a mean-field microkinetic model on RPBE//rev-vdW-DF2 (worse than guessing on published processes) predicts that Rh growth on Rh(111) by thermal ALD with alternating Rh(cod)(acac) and H2 exposures (doses: 10 Pa for 2 s then 100 Pa for 10 s, with 5 s purges, acac: acetylacetonate, cod: 1,5-cyclooctadiene) (remark: this model missed its lab check; the model has no sink for the precursor's carbon, so any that stays limits growth; no growth of Rh; that may be false, as this functional puts deposition too far uphill) has a net GPC (Rh, 100 °C) of 0.00 atoms/nm², a net GPC (Rh, 200 °C) of 0.00 atoms/nm², a net GPC (Rh, 300 °C) of 0.00 atoms/nm² and a net GPC (Rh, 400 °C) of 0.00 atoms/nm². LDA on r²SCAN+rVV10 geometries predicts that La in place of Hf at the 180° domain wall on (010) in polar orthorhombic (Pca21) Hf0.5Zr0.5O2 (with the tetragonal pattern reversed and the polar layers in register, which is locally Pbca, cations ordered in planes that alternate along c, charge -1, defect at (0, 0, 0) of the non-polar parent's cell, one defect per 53 Å² of wall, wall moving with oxygen crossing the cation plane) (remark: not checked against measurements; uncorrected for its images' field, which can attract the wall) has an easier-direction activation barrier for a domain-wall step across the defect of 0.729 eV, an E_a for the wall step through the defect, harder direction of 0.819 eV, an E_a for domain-wall motion past the defect (overall, easy direction) of 0.885 eV and a highest overall energy barrier for domain-wall motion past the defect in the harder direction of 0.953 eV. rev-vdW-DF2 predicts that Te adatom on a freestanding 2H-MoTe2 monolayer (remark: not checked against measurements) has a binding energy of the free neutral atom to the sheet (positive if bound) of 1.48 eV. rev-vdW-DF2 gives adsorbed CHOH on Co/Si-terminated CoSi2(110) (remark: this method missed its lab check) a formation energy E_f with respect to gaseous CH4, H2O and H2 of 1.35 eV.